Simulation summary

Within HSE06-D3(BJ)//r2SCAN+rVV10, the reaction O-H* + Hf(OiPr)4 → O-Hf(OiPr)3* + iPrOH (Hf(OiPr)4 = tetraisopropoxohafnium) at a full inhibitor layer of bis(dimethylamino)dimethylsilane (bound by SiMe2(NMe2)2 + H* → SiC4H12N* + C2H7N; 2.1 per nm²), less one molecule per cell, on amorphous SiO2 with 4.1 OH per nm² (1.45 nm² cell) (remark: not checked against measurements; an unconfirmed saddle; crowded by its periodic images; one patch of a glass that a learned potential made; the reference layer relaxed to a lower form; the slab has a lower form) is found to have a surface reaction barrier starting from the adsorbed state of 0.30 eV. Within r2SCAN-D4//ωB97X-D3(BJ), the SiCl<sub>2</sub>⁺ + SiH<sub>3</sub> + 2e⁻ channel in electron ionization of gas-phase Si(SiH<sub>3</sub>)Cl<sub>2</sub> (remark: not checked against measurements) is found to have a thermochemical threshold at 0 K of 11.01 eV. Within DFT-PBEsol, Fe at the C position in 3C-SiC (q = +2, 2 unpaired spins, Fe relaxed into an interstitial-vacancy-like geometry) (remark: from a small supercell, whose images affect the defect strongly; rough, as it relaxed to another structure than r2SCAN's; that move may be an artifact of one k-point; rough, as its distortion may be an artifact of one k-point; sensitive to a small gap between the defect's levels) is found to have a stretching constant k(Fe–C) for the nearest C among atoms neighboring Fe or its starting site of 7.5 eV/Å², a spring constant for stretching between iron and each of the 2nd through 3rd closest carbon atoms adjacent to it or to its initial position of 6.4 eV/Å², a stretching constant k(Fe–Si) for the nearest Si among atoms neighboring Fe or its starting site of 11.4 eV/Å², a spring constant for stretching between iron and each of the 2nd through 3rd closest silicon atoms adjacent to it or to its initial position of 10.3 eV/Å², a stretching constant k(Fe–Si) for the 4th–5th nearest Si among atoms neighboring Fe or its starting site of 4.2 eV/Å² and a k<sub>stretch</sub>(Fe–Si) for the 6th closest Si to Fe among those adjacent to it or to its initial site of 2.7 eV/Å². the reaction NiCp(NO)(g) + 2 SiH4(g) → NiSi2(s) + 1/3 CpH(g) + 2/3 C2H2(g) + HCN(g) + CO(g) + 13/3 H2(g) was studied in optB88-vdW//rev-vdW-DF2 (remark: this method missed its lab check, putting depositions too far uphill), where its ΔE<sub>elec</sub> of reaction equals 0.43 eV, its reaction free energy at 200 °C with each gas at 1 bar equals -2.65 eV, its reaction free energy at 300 °C with each gas at 1 bar equals -3.21 eV and its reaction free energy at 400 °C with each gas at 1 bar equals -3.79 eV. The reaction Ru(PhEt)(Et-chd) → Ru(PhEt)* + Et-chd (Ru(PhEt)(Et-chd) = (1-ethyl-1,4-cyclohexadiene)(ethylbenzene)ruthenium) on amorphous Si<sub>3</sub>N<sub>4</sub> with 4.3×10¹⁴ cm⁻² NH<sub>2</sub> and 4.3×10¹⁴ cm⁻² NH (1.16 nm² supercell, gas pressure 10 Pa) was studied in transition-state theory on HSE06-D3(BJ)//r2SCAN+rVV10 (remark: not checked against measurements; its edge-sharing tetrahedra may be unusually reactive; one patch of a glass that a learned potential made; the slab has a lower form), where its Arrhenius activation energy for desorption of the gaseous product at 250 °C equals 0.51 eV and its log10 of the rate coefficient for desorption of the gaseous product in s⁻¹ at 250 °C equals 11.4. an isolated system of one neutral calcium atom and one neutral palladium atom (energies in the center-of-mass system, classical scattering by the repulsive branch of the lowest state identified) was studied in scalar-relativistic ωB97M-V (remark: not checked against measurements), where its momentum-transfer cross section at 100 eV equals 3.87 Å², its momentum-transfer cross section at 300 eV equals 2.43 Å², its momentum-transfer cross section at 1000 eV equals 1.35 Å² and its momentum-transfer cross section at 3000 eV equals 0.674 Å². anion-doped polar o-ZrO<sub>2</sub> with 6.25% of the anion sites occupied by N and 3.12% of the O sites vacant as charge compensation (stress-free Zr<sub>32</sub>O<sub>58</sub>N<sub>4</sub> supercell, uniform ferroelectric switching through the tetragonal phase) was studied in HSE06 on r2SCAN+rVV10 geometries (remark: not checked against measurements; the polar phase is strongly distorted; a more distorted form of the stress-free polar phase is lower; the reversed state isn't stable), where its barrier to reach the tetragonal phase equals 12.2 meV per formula unit. gaseous Ti(SiH3)(OMe)3⁺ (doublet, rearranged, cation of: trimethoxo(silyl)titanium) was studied in ωB97X-D3(BJ), where its Hirshfeld charge on Ti equals 0.70 e and its Hirshfeld ρ<sub>s</sub>(Ti) equals 0.99. hexafluoroacetylacetone (enol) adsorbed on bare monoclinic ZrO2(-111) (adsorbed without dissociation, 0.75/nm²) was studied in r2SCAN+rVV10 (remark: at best metastable, as a reacted form is lower in r2SCAN+rVV10), where its deformation energy of the substrate equals 1.66 eV, its deformation energy of the adsorbate equals 2.43 eV, its E<sub>int</sub> between the deformed adsorbate and surface equals -6.55 eV and its non-local van der Waals contribution to the adsorption energy equals -0.68 eV. Within harmonic transition-state theory on optB88-vdW//rev-vdW-DF2, the reaction CH<sub>3</sub>C(O)O* + O* → CH<sub>2</sub>C(O)O* + OH* on the Mo(111) surface (remark: the same calculation in rev-vdW-DF2 missed its lab check on barriers) is found to have a log10(k<sub>f</sub>/s⁻¹) at 200 °C, per site at unit coverages of 6.1, a log10(k<sub>f</sub>/s⁻¹) at 300 °C, per site at unit coverages of 7.0, a log10(k<sub>f</sub>/s⁻¹) at 400 °C, per site at unit coverages of 7.7 and a 300 °C reverse rate constant per site at unit coverages, log10(k/s⁻¹) of 10.1. Within r2SCAN+rVV10, hafnium-doped wurtzite Zn<sub>0.67</sub>Mg<sub>0.33</sub>O (4.17% of the cation sites) with 4.17% compensating cation vacancies (fully relaxed Zn<sub>28</sub>Mg<sub>16</sub>Hf<sub>2</sub>O<sub>48</sub> supercell, one special quasi-random structure) (remark: not checked against measurements) is found to have a √(C<sub>33</sub>^D/ρ) of 5.51 km/s. Within optB88-vdW//r2SCAN+rVV10, the reaction O-H* + Ti(NMe2)4 → O-Ti(NMe2)3* + HNMe2 (Ti(NMe2)4 = tetrakis(dimethylamido)titanium) at a full inhibitor layer of bis(dimethylamino)dimethylsilane (bound by SiMe2(NMe2)2 + H* → SiC4H12N* + C2H7N; 2.0 per nm²), less one molecule per cell, on amorphous TiO<sub>2</sub> with 4.1 OH/nm² (1.46 nm² of surface per supercell) (remark: not checked against measurements; an unconfirmed saddle; one patch of a glass that a learned potential made) is found to have a TS energy relative to separated reactants of -1.07 eV and a surface reaction barrier starting from the adsorbed state of 0.65 eV. F at the O position in ordered Hf<sub>0.5</sub>Zr<sub>0.5</sub>O<sub>2</sub> (space group Pc, no. 7) (polar orthorhombic phase, Hf and Zr in alternate (001) planes, charge 0, spin 1/2, on the O site with 1 Hf and 2 Zr at a mean 2.11 Å, about C1 symmetry, nucleus: O with 2 Hf at 2.13 to 2.18 Å and 2 Zr at 2.14 to 2.18 Å, 2.18 Å from the atom with the most spin) was studied in DD-PBE0 on HSE06 geometries, where its ¹⁷O isotropic hyperfine coupling constant equals -1.60 MHz, its electron–nuclear dipolar coupling constant T for ¹⁷O (A∥ = A<sub>iso</sub> + 2T) equals -6.48 MHz, its electric quadrupole interaction constant eQV_zz/h of O-17 equals -0.77 MHz and its ∫(ρ↑ − ρ↓) dV over the atom's Voronoi cell equals 0.079 electrons. the 4-formula-unit SrTiO<sub>3</sub> perovskite supercell with 1 Ba substituted for Sr ((111) film at +2% biaxial strain, space group Pm, pseudocubic axes a ≤ b ≤ c) was studied in r2SCAN+rVV10 (remark: not checked against measurements; for one orientation of the dopants; the cell is polar, so this may be a frozen ferroelectric's response; omits the quantum motion that keeps real SrTiO3 non-polar; includes local shifts around the defects), where its point-charge polarization with formal ionic charges equals 24.0 μC cm⁻². Within RPBE//r2SCAN+rVV10, the removal of one surface atom as CuH(g) on initially clean Cu(100) after adsorption of 3.9 H atoms per nm² (periodic surface cell, 1.01 nm² in area) (remark: not checked against measurements; an upper bound) is found to have a lowest removal energy found among the sites, with any ligands supplied by the surface of 2.71 eV. HO<sub>2</sub>⁻ oxidation of the germanium–hydrogen bond of GeH(GeH<sub>3</sub>)<sub>2</sub>-H, a cluster representing germanium, in aqueous medium (1 further explicit water, etchant at 1 mol/L, one-step oxidation) was studied in ωB97M-V/C-PCM//B3LYP-D4 (remark: this method missed its lab check; probably too high, as this functional overestimates saddles with a long O-O bond; with so few waters the separated reactants lie too high, so the etchant seems too reactive), where its Gibbs energy of activation Δ‡G at 25 °C referenced to the separated reactants (Ge–O and H–O bond making, Ge–H and O–O bond breaking) equals 130.6 kJ mol⁻¹. the Cu monomer on Co(0001) with a quarter of the first-layer atoms replaced by Ta was studied in transition-state theory on RPBE (remark: not checked against measurements; the added element's arrangement is assumed), where its rate constant k<sub>hop</sub>(25 °C) per path, easiest direction equals 690000 s⁻¹, its rate constant k<sub>hop</sub>(100 °C) per path, easiest direction equals 1.4e+07 s⁻¹, its rate constant k<sub>hop</sub>(250 °C) per path, easiest direction equals 4.1e+08 s⁻¹ and its rate constant k<sub>hop</sub>(400 °C) per path, easiest direction equals 2.7e+09 s⁻¹. Within PBE0-D3(BJ)//ωB97X-D3(BJ), the gas-phase ligand exchange Cu(iPr-amd) + Zn(C2H5)2 → Cu(C2H5) + Zn(iPr-amd)(C2H5) (iPr-amd: N,N'-diisopropylacetamidinate) (remark: not checked against measurements) is found to have a reaction enthalpy ΔH<sub>r</sub> (298 K) of -35.1 kJ mol⁻¹. Within r2SCAN+rVV10, the band of the C-H stretch of CH3 bonded to N (the higher in wavenumber of 2 such; 2 modes per cell) at the reacting site after the step Ge-H* + SiMe3(NMe2) → Ge-NMe2* + SiHMe3 on Ge(100)-(2×1), with one H on each dimer atom (1.3 nm² cell) (remark: the product may have lower forms) is found to have a harmonic vibrational frequency of the band's lowest mode of 3005 cm-1, a harmonic frequency ω of the band's highest-frequency mode of 3015 cm-1, a harmonic IR band position for out-of-plane polarization of 3012 cm-1 and a ν̃_harm for in-plane polarised light of 3007 cm-1. the gas-phase silylation MoO2(acac)2 + SiH4 → MoO2(SiH3)(acac) + Hacac (Hacac: acetylacetone (enol), acac: acetylacetonate) was studied in r2SCAN-D4//ωB97X-D3(BJ) (remark: not checked against measurements; a species has a lower, rearranged form), where its reaction enthalpy ΔH<sub>r</sub> (298 K) equals 113.7 kJ mol⁻¹. Within LAK on r2SCAN geometries, an In atom (bonded to 5 O; 3.90 Å from the defect) at an O vacancy (charge +2; the missing O was bonded to 1 In and 2 Ga; nearest metals Ga at 1.9 Å, Ga at 2.0 Å, In at 2.4 Å, Ga at 3.3 Å and Ga at 3.5 Å) in a-InGaZnO<sub>4</sub> at a low density of 4.75 g/cm³ (remark: such values missed their lab check, which had only other elements; a learned potential made the glass) is found to have a ¹¹⁵In NMR quadrupolar coupling parameter C_Q of -183 MHz. interstitial H at the Si-terminated CoSi<sub>2</sub>(111)/Ta-terminated WC-type TaN(0001) coincidence interface (energetically preferred interstitial site, solute coverage of one atom per 0.86 nm², surface unit cells matched 7:12, relative rotation 10.9°, -2.2% and -2.2% strain on TaN) was studied in DFT-r2SCAN (remark: not checked against measurements; an idealized interface, with no sites tried inside the TaN), where its ΔE<sub>seg</sub> (bulk interstitial reference in CoSi<sub>2</sub>, negative = segregation favored) equals -1.26 eV. Within PBE0-D3(BJ)/SMD//B3LYP-D4, the aqueous cleavage of the Si-O bond of Si(OH)3-OGe(OH)3 (a cluster model of SiGe's oxide) by HF (3 further explicit waters, etchant at 1 mol/L, associative path) (remark: this method missed its lab check; the change with temperature is unreliable) is found to have a per-bond log10 TST rate (rate in s⁻¹) for 1 M etchant at T = 80 °C of 3.9. Within PBE0-D3(BJ), the gas-phase reaction AlH2Cl → AlH + HCl (remark: not checked against measurements) is found to have a H<sub>TS</sub> − H<sub>reactants</sub> at 298 K, single step of 280.5 kJ mol⁻¹ and a S<sub>TS</sub> − S<sub>reactants</sub> at 298 K and 1 bar, single step of 12 J/(mol K). ordinary In–O bond in the vicinity of the interface of amorphous Al<sub>2</sub>O<sub>3</sub> on amorphous In<sub>3</sub>GaZn<sub>2</sub>O<sub>8</sub> (1.7 Å into the amorphous In3GaZn2O8 from interface 1, total charge 0, reaction: In-O + H2 → In-H + H-O) was studied in RPBE (remark: one path at one site in one model; may include a change elsewhere in the stack; no saddle lies above both ends; not checked against measurements), where its transition-state energy, E<sub>TS</sub>, with the bare neutral site and H<sub>2</sub> in the gas phase as the energy zero equals 1.82 eV. Within r2SCAN on HSE06 geometries, an Al-site vacancy adjacent to an interstitial H atom in α-Al<sub>2</sub>O<sub>3</sub> (charge 0, spin 1, about C1 symmetry, nucleus: Al with 6 O at 1.82 to 1.99 Å, 4.91 Å from the atom with the most spin) (remark: the ground state is unsure) is found to have a ²⁷Al nuclear quadrupole coupling constant (NQCC) of 3.13 MHz and a ∫(ρ↑ − ρ↓) dV over the atom's Voronoi cell of -0.005 electrons. gaseous Ir(CO)(NCMe) (name: (acetonitrile)(carbonyl)iridium) was studied in ωB97M-V//ωB97X-D3(BJ) (remark: not checked against measurements; a ground state's spin is unsure), where its EA (adiabatic) equals 0.12 eV. Within PBEsol (partly with r2SCAN force constants) + T-matrix and Boltzmann transport, As at the P position in zinc-blende BP (space group F-43m, no. 216) (1 × 10²⁰ neutral defects per cubic centimeter) (remark: the same calculation in r2SCAN missed its lab check) is found to have a mean inverse phonon lifetime at 1.5 THz from defect-induced force-constant changes alone of 0.00049 ns⁻¹, a mean inverse phonon lifetime at 2 THz from defect-induced force-constant changes alone of 0.0016 ns⁻¹, a mean inverse phonon lifetime at 3 THz from defect-induced force-constant changes alone of 0.0095 ns⁻¹, a mean inverse phonon lifetime at 4 THz from defect-induced force-constant changes alone of 0.042 ns⁻¹, a mean inverse phonon lifetime at 6 THz from defect-induced force-constant changes alone of 0.71 ns⁻¹ and a mean inverse phonon lifetime at 8 THz from defect-induced force-constant changes alone of 3.8 ns⁻¹. Within ωB97M-V/SMD//B3LYP-D4, Si-Si oxidation in the SiH<sub>2</sub>(OH)-Si(OH)<sub>3</sub> silicon cluster model by H<sub>2</sub>O<sub>2</sub>(aq) (extra explicit H2O: 3, etchant: 1 mol/L, reaction type: multistep oxidation) (remark: this method missed its lab check) is found to have a free energy of activation ΔG<sub>act</sub> (25 °C, max. rise from reactants or any prior minimum) of 86.3 kJ mol⁻¹, a per-bond log10 TST rate (rate in s⁻¹) for 1 M etchant at T = 25 °C of -2.3 and a log_10 of the per-bond second-order Eyring rate constant (M⁻¹ s⁻¹) at 25 °C in the dilute limit of -2.3. Within rev-vdW-DF2//r2SCAN+rVV10, the reaction O-H* + Ru(EtCp)2 → O-Ru(EtCp)* + EtCpH (Ru(EtCp)2 = bis(ethylcyclopentadienyl)ruthenium) on amorphous MoO<sub>3</sub> with an OH density of 4.1 nm⁻², as a model of native Mo oxide (1.46 nm² of surface per supercell) (remark: r2SCAN+rVV10 missed its lab check on barriers; an electron probably moves on adsorption; its electronic state is in doubt; one patch of a glass that a learned potential made; the adsorbed molecule is an ion) is found to have a surface reaction barrier starting from the adsorbed state of 1.19 eV. the gas-phase reaction Al(EtCp) → Al(CH3) + cyclo[C(CH2)CHCHCHCH] was studied in CCSD(T)//PBE0-D3(BJ) (remark: the same calculation in ωB97M-V missed its lab check on main-group barriers), where its transition-state enthalpy relative to reactants at 298 K, one step equals 264.8 kJ mol⁻¹. splitting of chemisorbed Al(CH<sub>3</sub>)Cl into adsorbed Al(CH<sub>3</sub>) and a chlorine adatom on Al-terminated Al<sub>3</sub>Ti(110) was studied in harmonic transition-state theory on RPBE//rev-vdW-DF2, where its base-10 logarithm of the forward reaction rate constant in s⁻¹ at 200 °C equals 10.6, its base-10 logarithm of the forward reaction rate constant in s⁻¹ at 300 °C equals 10.9, its base-10 logarithm of the forward reaction rate constant in s⁻¹ at 400 °C equals 11.2 and its 300 °C reverse rate constant per site at unit coverages, log10(k/s⁻¹) equals 12.1.